mBEEF predicts that RbScC2S2O4 (No. 2) (remark: doubtful: it includes the strain energy of another functional's geometry) has an energy of formation of -1.75 eV/atom.

RPA@r²SCAN gives YScO2H2 (P-4m2) an energy of formation of -2.42 eV/atom.

PET-OMAD-S (machine-learned potential) gives BaZrN2 (P4/nmm) an energy of formation of -1.42 eV/atom.

PET-MAD-S 1.6 (machine-learned potential) gives Cu2ZnSnSe3Te (No. 8) an energy of formation of -0.42 eV/atom.

r²SCAN+D3(BJ) gives ScSb3Se4TeS (No. 6) an energy of formation of -0.64 eV/atom.

DFT (LDA) predicts that K2HgBr2Cl2 (No. 12) has an energy of formation of -1.56 eV/atom.

DFT-HSE06 predicts that SrIrGe3 (No. 107) has an energy of formation of -0.58 eV/atom.

r²SCAN+rVV10 gives RbK2InCl4 (No. 10) an energy of formation of -1.94 eV/atom.